compound & symmetry & case & theory & remark & result \\
\hline
monoclinic ordered Sn$_{0.5}$Ge$_{0.5}$Se$_2$ & C2/m, monoclinic & ultrathin sheet, 2 monolayers & rVV10 & - & ionization energy 5.8 eV \\
monoclinic ordered Ga$_{0.4}$Al$_{0.6}$Sb (1 0 0) & C2, monoclinic & 4.9 Å thick layer & r²SCAN+rVV10 & - & ionization energy 4.7 eV \\
cubic Ge$_5$As$_3$ & Pm$\bar{3}$m, cubic & neutral germanium vacancy (next to 6 Ge), 32 atoms per supercell & PBE & - & mean outward shift of the defect site's first shell of neighbours 0.151 Å; largest shift of a host atom 0.151 Å \\
orthorhombic KFeCl$_3$ (0 0 1) & Pnma, orthorhombic & 21.3 Å thick layer & PBEsol & - & surface energy 0.2 J/m² \\
rhombohedral ordered Ga$_{1.5}$Al$_{0.5}$S$_3$ & R3, rhombohedral & lead at the gallium position (site 2 of 3), 1-in-9 replacement & HSE06+D3(BJ) & - & calculated gap between filled and empty levels 0.100 eV; largest spin moment on one atom 0.169 μB \\
orthorhombic WMo$_2$ (0 0 1) & Fmmm, orthorhombic & 20.0 Å thick layer & WC & doubtful: it includes the strain energy of another functional's geometry & surface energy 3.1 J/m² \\
monoclinic YZnSiN$_3$ & Cc, monoclinic & - & PET-OMat-S (machine-learned potential) & - & bulk modulus 151 GPa \\
trigonal CdHg$_2$SeTe$_2$ & P3m1, trigonal & neutral tellurium antisite on the selenium site, pure-element reservoirs, 24-atom supercell & revPBE+D3(BJ) & doubtful: it includes the strain energy of another functional's geometry & formation energy 0.2 eV \\